Simulation summary

Crystal	Symmetry	Functional	Result
cubic Ru2Ta4N	No. 227	DFT-r2SCAN	imaginary dielectric function ε_2 (interband only) at 0.5 eV 109; imaginary dielectric function ε_2 (interband only) at 0.75 eV 82; imaginary dielectric function ε_2 (interband only) at 1 eV 57; imaginary dielectric function ε_2 (interband only) at 1.25 eV 42; imaginary dielectric function ε_2 (interband only) at 1.5 eV 32; imaginary dielectric function ε_2 (interband only) at 2 eV 24
cubic Ir3ScB	No. 221	DFT-r2SCAN	imaginary dielectric function ε_2 (interband only) at 0.5 eV 18; imaginary dielectric function ε_2 (interband only) at 0.75 eV 14; imaginary dielectric function ε_2 (interband only) at 1 eV 13; imaginary dielectric function ε_2 (interband only) at 1.25 eV 14; imaginary dielectric function ε_2 (interband only) at 1.5 eV 27; imaginary dielectric function ε_2 (interband only) at 2 eV 12
orthorhombic NbTa14Hf	No. 65	DFT-r2SCAN	imaginary dielectric function ε_2 (interband only) at 0.5 eV 66; imaginary dielectric function ε_2 (interband only) at 0.75 eV 20; imaginary dielectric function ε_2 (interband only) at 1 eV 12; imaginary dielectric function ε_2 (interband only) at 1.25 eV 10; imaginary dielectric function ε_2 (interband only) at 1.5 eV 8.6; imaginary dielectric function ε_2 (interband only) at 2 eV 6.0
orthorhombic IrFe2B	No. 63	DFT-r2SCAN	imaginary dielectric function ε_2 (interband only) at 3 eV 14; imaginary dielectric function ε_2 (interband only) at 5 eV 9.1